Simulation summary

Crystal & Space group & Method & States at Fermi level with spin-orbit coupling [per eV per atom] \\
\hline
Sr4AgSn3 & Pmm2 & DFT-r2SCAN & 0.41 \\
Ag$_2$NaNp$_3$S$_8$ & R3m, #160 & r2SCAN+rVV10 & 0.22 \\
BHf$_3$In & Pm-3m, #221 & DFT-r2SCAN & 0.47 \\
Au$_2$Ca$_8$Pd & C2/m, #12 & DFT-r2SCAN & 0.84 \\